Calculated properties

When Zr4ZnIn(110) [#12] (14.5 Å thick) is calculated with DFT-LDA, the work function is 3.50 eV.
We ran HSE06 hybrid DFT on a Sb_{P} center in iron(II) pyrophosphate (Fe2P2O7) [#12] (substitution level 1/6) (remark: doubtful: the cells may be in different spin or electronic states, so their differences needn't come from the stated change) and found that its calculated widest gap near the Fermi level is 0.973 eV and its calculated gap between filled and empty levels is 0.932 eV.
When a S_{Cl} center in NbSe2ICl [#2] (substitution level 1/6) is calculated with r2SCAN+rVV10, the net spin moment of the cell is 1 μB and the largest spin moment on one atom is 0.522 μB.
When a (11-20) slab of potassium chromite (KCrO2) [#194] (7.6 Å thick) is calculated with DFT (PBEsol) (remark: not the ground state), the net moment is 0.75 μB/atom.
When FePt4Pd(110) [#123] (5.8 Å thick) is calculated with DFT (PBEsol), the surface energy is 2.30 J/m2.
We ran MACE-MPA-0 (machine-learned potential) on a neutral Sn-on-Ca antisite (site 1 of 2) in Ca2SnBiO6 [R3] (30-atom cell, from the pure elements) and found that its defect formation energy is 1.46 eV.
We ran r2SCAN+rVV10 on a V_{Mo}^0 center (next to 3 Se and 3 Te) in TaMoSe2Te2 [#156] (36-atom supercell, referenced to the pure elements) (remark: doubtful: it includes the strain energy of another functional's geometry) and found that its defect formation energy is 3.82 eV.
When a V_{Mo}^0 center in Nb2MoCN2 [#156] (24-atom supercell, referenced to the pure elements) is calculated with r2SCAN+rVV10, the defect formation energy is 5.57 eV.
We ran HSE06 hybrid DFT on a La_{Al}^0 center (site 2 of 4) in LaCu4Al8 [#71] (26-site supercell) and found that its density of states within about 0.4 eV of the Fermi level is 0.286 states/eV per atom.
When La6Mn2InGaS14 [P3] is calculated with MACE-MPA-0 (machine-learned potential) (remark: not the ground state), the energy of formation is -1.63 eV/atom.
We ran v2-sregTM on BaGa [#139] and found that its density of states within about 0.2 eV of the Fermi level is 0.842 states/eV per atom.
When a neutral O vacancy (next to 2 Ru) in Sr3TiRuO7 [I4mm] (48-atom cell, from the pure elements) is calculated with r2SCAN meta-GGA (remark: doubtful: the cells may differ in a second way, such as a distortion that only some of them made, so their differences needn't come from the stated change), the defect formation energy is 3.81 eV.